Calculated properties

Within r2SCAN+rVV10, a gain peak (mostly the bend of OH bonded to Hf and Si) in the infrared difference spectrum (after less before, reacting groups only, field normal to the surface, 20 cm-1 line width) of the step O-H* + HfI4 → O-HfI3* + HI on α-cristobalite SiO2(101) surface with 4.9 single silanol groups per nm² (cell covering 1.6 square nanometres) (remark: not checked against measurements; the product may have lower forms) is found to have an infrared intensity gained (per cell, as that of one line of the same height) of 130 km/mol.